DFT results

YTlSSe (space group P-6m2), -2.4% uniaxial strain along [0001]; DFT-r2SCAN; average transverse strain: 0.661 %
Zr₂SnSe₃Te₃ (space group Cm); PET-OMat-S (machine-learned potential) (remark: doubtful: it includes the strain energy of another functional's geometry); heat of formation: -0.78 eV/atom
AlCa₂F₈ (space group C2/m); DFT-HSE06; volume per atom: 13.0 A^3/atom
ZnNa₂SiSe₄ (space group I-42m); r²SCAN+D3(BJ); static εr: 11.8
NiSrTeO₆ (space group P312), +3.6% biaxial strain in the (0001) plane, other dimensions held; PBEsol+U; relative permittivity εr (electronic contribution, averaged over directions): 5.605; zero-frequency electronic refractive index (directional average): 2.368
Ag₂SrGeS₃Se (space group P1); DFT-PBEsol; bulk elastic modulus: 48 GPa
L12 Pd₃Cr (space group Pm-3m); OFR2; D(E) averaged from about 0.4 eV below to about 0.4 eV above EF: 1.138 states/eV per atom; maximum local spin moment: 3.282 μB
ZnAl4As4S (space group R3m), +1.6% biaxial strain in the (0001) plane; AM05; volume per atom: 22.9 A^3/atom
Ni₅Pt (space group P-6m2), -1.5% biaxial strain in the (0001) plane; MEAM (force field); volume per atom: 11.7 A^3/atom
sodium hafnate (space group C2/c); DFT-r2SCAN; electron band mass: 0.51 m_e
AlMo₂W (space group Ama2); DFT-PBEsol; electrical resistivity at 300 K: 22.5 μΩ cm
SnInCu (space group P4/nmm); PET-OMat-S (machine-learned potential); frequency of the lowest Γ-point optical mode (negative values denote imaginary frequencies): 53.18 cm^-1
Cr₄NbHf (space group F-43m); DFT-HSE06 (remark: without LO-TO splitting); highest Γ-point phonon frequency: 389 cm^-1
SrCaBiI (space group R3m); PET-OMAD-S (machine-learned potential); bulk elastic modulus: 23 GPa
Be₂LiNaAs₂ (space group P-3m1); DFT-PBEsol; mass per unit volume: 3.279 g/cm³; average nearest-neighbor distance ⟨dNN⟩: 2.441 Å; a: 3.787 Å; cell parameter along the c axis: 8.067 Å; average distance from the As site to its 3 nearest neighbors: 2.188 Å
orthorhombic bismuth metasilicate (space group Cmc2₁), +2.4% shear strain between [001] and [010]; DFT-r2SCAN (remark: without LO-TO splitting); highest Γ-point phonon frequency: 1035 cm^-1